{"formula": "N₂TiZr", "sg": "P-3m1", "xc": "r2SCAN", "mean density of states in a window of roughly ±0.4 eV centred on EF [states/eV per atom]": 0.332}
{"formula": "Au₈Ti", "sg": "I4/mmm", "xc": "optB88-vdW", "mean density of states in a window of roughly ±0.4 eV centred on EF [states/eV per atom]": 0.723}
{"formula": "Ge₂MoZr₂", "sg": "P4/mbm", "xc": "PBEsol", "mean density of states in a window of roughly ±0.4 eV centred on EF [states/eV per atom]": 0.386}
{"formula": "LaPtPdIn", "sg": "P-6m2", "case": "Ni substituting for Pt, 1 in 8", "xc": "BLYP", "mean density of states in a window of roughly ±0.4 eV centred on EF [states/eV per atom]": 0.505}
{"formula": "Al₃CuPt₄", "sg": "C2/m", "xc": "BEEF-vdW", "mean density of states in a window of roughly ±0.4 eV centred on EF [states/eV per atom]": 0.271}
{"formula": "C₄HfMoZr₂", "sg": "R3m", "case": "neutral Hf vacancy defect, 32-atom supercell", "xc": "r²SCAN+SOC", "mean density of states in a window of roughly ±0.4 eV centred on EF [states/eV per atom]": 0.348}
{"formula": "PdTi₅", "sg": "Cmmm", "xc": "TM", "mean density of states in a window of roughly ±0.4 eV centred on EF [states/eV per atom]": 1.448}
{"formula": "RuCo2Ni2Si10", "sg": "I4/mmm", "xc": "rVV10", "mean density of states in a window of roughly ±0.4 eV centred on EF [states/eV per atom]": 0.309}
{"formula": "C₃Hf₂OZr₂", "sg": "R-3m", "case": "substitutional N on the O site, 1 of 4 replaced", "xc": "BEEF-vdW", "mean density of states in a window of roughly ±0.4 eV centred on EF [states/eV per atom]": 0.272}
{"formula": "Rh₂RuSc₄Sn", "sg": "R-3m", "case": "substitutional Bi on the Sn site, 1 of 4 replaced", "xc": "BEEF-vdW", "mean density of states in a window of roughly ±0.4 eV centred on EF [states/eV per atom]": 0.529}
{"formula": "TaRhNi4", "sg": "F-43m", "case": "neutral Rh vacancy, 24-atom cell", "xc": "LDA", "mean density of states in a window of roughly ±0.4 eV centred on EF [states/eV per atom]": 1.065}
{"formula": "ScAu4", "sg": "I4/m", "xc": "HISS+SOC", "mean density of states in a window of roughly ±0.4 eV centred on EF [states/eV per atom]": 0.213}